Computed values

Formula, Symmetry, Functional, net magnetization [Bohr magnetons per atom]
orthorhombic Er2Ni2Al, #71, r2SCAN, 1.2
trigonal DyGeTe3, #162, HSE06+D3(BJ), 1.0